DFT results

tetragonal BaO6Ti4 in P4/mmm, V_{Ti}^{0} center (5-fold site), 33-atom supercell, referenced to the pure elements
functional: DFT-HSE06
remark: doubtful: it includes the strain energy of another functional's geometry
formation energy: 3.16 eV

monoclinic CuSi4Ti4 in C2/m, V_{Si}^{0} center (9-fold site), 27-atom supercell, referenced to the pure elements
functional: DFT-r2SCAN
formation energy: 3.02 eV

monoclinic Ba2GePt6Sn in C2/m, V_{Ba}^{0} center, 30-atom supercell, referenced to the pure elements
functional: DFT-HSE06
remark: doubtful: it includes the strain energy of another functional's geometry
formation energy: 4.41 eV

orthorhombic Al12Nb2TiW in Cmm2, H_{i}^{0} center, 48-atom supercell, referenced to the pure elements
functional: LAK
remark: doubtful: it includes the strain energy of another functional's geometry
formation energy: 0.70 eV